Calculated properties

CdTe, Pt-on-Cd substitution
functional: r2SCAN+rVV10
distance between Pt and its nearest neighbor Te in the 0 charge state: 2.63 Å
platinum displacement from the lattice site in the 0 charge state: 0.19 Å
distance between Pt and its nearest neighbor Te in the -1 charge state: 2.64 Å
platinum displacement from the lattice site in the -1 charge state: 0.05 Å